Computed values

Compound & Symmetry & System & Functional & Remark & Result \\
\hline
wurtzite GaN & P63mc & O on N's site next to a vacancy of N, charge +1, spin 1/2, about Cs symmetry, nucleus: Ga with 3 N at 1.94 to 1.98 Å, 2.91 Å from the atom with the most spin & DD-PBE0 on HSE06 geometries & - & ⁶⁹Ga quadrupolar coupling constant C$_{Q}$ 33.5 MHz; net unpaired spin inside the atomic Voronoi polyhedron 0.054 electrons \\
monoclinic Ga$_{2}$O$_{3}$ & - & $\mathrm{Zn_{Ga}}$-$\mathrm{Zn_{Ga}}$ complex, charge -1, spin 1/2, on the Ga site with 4 O at a mean 1.84 Å and the Ga site with 4 O at a mean 1.84 Å, about Cs symmetry, nucleus: Ga with 4 O at 1.83 to 1.86 Å, 3.28 Å from the atom with the most spin, mean of 2 alike & HSE06 & - & ⁶⁹Ga quadrupolar coupling constant C$_{Q}$ 14.8 MHz; EFG asymmetry parameter η 0.73; net unpaired spin inside the atomic Voronoi polyhedron -0.002 electrons; site-projected net spin of s character (PAW sphere) -0.001 electrons; atomic p spin population ρ$_{p}$ (PAW sphere) -0.001 electrons \\
InGaZnO4 & P2/m & Re on Ga's site, Ga and Zn ordered in rows, charge +2, spin 1, about Cs symmetry, nucleus: Ga with 4 O at 1.85 to 1.91 Å, 3.26 Å from the atom with the most spin & PBEsol on HSE06 geometries & - & ⁶⁹Ga quadrupolar coupling constant C$_{Q}$ 11.5 MHz; net unpaired spin inside the atomic Voronoi polyhedron 0.013 electrons \\
alpha-quartz SiO$_{2}$ & - & $\mathrm{Ga_{Si}}$-$\mathrm{Ga_{Si}}$ complex, charge -1, spin 1/2, about C1 symmetry, nucleus: Ga with 4 O at 1.78 to 1.90 Å, part of the defect, 1.9 Å from the atom with the most spin & PBEsol on HSE06 geometries & - & ⁶⁹Ga quadrupolar coupling constant C$_{Q}$ 28.4 MHz; net unpaired spin inside the atomic Voronoi polyhedron -0.006 electrons \\
ordered Hf$_{0.5}$Zr$_{0.5}$O$_{2}$ & #7 & $\mathrm{Ga_{Hf}}$-$\mathrm{W_{Hf}}$ complex, polar orthorhombic phase, Hf and Zr in alternate (001) planes, charge -2, spin 3/2, about C1 symmetry, nucleus: Ga with 6 O at 1.93 to 2.19 Å, part of the defect, 3.52 Å from the atom with the most spin & HSE06 & the sign means little, as η is near 1 & ⁶⁹Ga quadrupolar coupling constant C$_{Q}$ 10.3 MHz; EFG asymmetry parameter η 0.93 \\